Simulation summary

1. Mo₃WIr₂Cu₂ (C222, No. 21): r²SCAN+SOC calculated band gap 0.0 eV
2. MgZn₃Se₂Te₂ (P3m1, No. 156): r²SCAN calculated band gap 1.0 eV